Computed values

At the r²SCAN level, Co$_2$Zr$_4$N (space group Fd$\bar{3}$m) shows a root mean square Fermi velocity of 1.22 10⁵ m/s, an unscreened plasma frequency along a of 1.04 eV, a plasma frequency along the b axis of 1.04 eV and a c-axis plasma frequency of 1.04 eV.